DFT results

the gas-phase reaction ScCl2(OMe) → ScCl2 + OMe
functional: ωB97M(2)//PBE0-D3(BJ)
remark: not checked against measurements
BDE at 298 K: 490.7 kJ/mol

gaseous CH3C(CH2)C(CH2)2
functional: ωB97M-V//ωB97X-D3(BJ)
remark: not checked against measurements
IE_ad: 7.73 eV